| formula | case | method | Wiberg bond order of the Zn–O(carboxyl) bond | Wiberg index of the zinc–amine nitrogen bond | lowest Wiberg index between zinc and an aqua ligand | largest Zn–water Wiberg bond order |
|---|---|---|---|---|---|---|
| [Zn(C5H7NO4)(H2O)3] in water | trigonal bipyramidal, singlet, ligand bound by 1 amine N and 1 carboxyl O; ligand, in any protonation state: L-glutamate | ωB97M-V/SMD//B3LYP-D4 with no outer waters | 0.13 | 0.18 | 0.10 | 0.15 |